* tetragonal MoRh6Al (space group P4/mmm): r²SCAN+SOC V/N 14 Å³/atom
* rhombohedral Ga4BP4Sb (space group R3m), at 9 GPa: HSE V/N 18 Å³/atom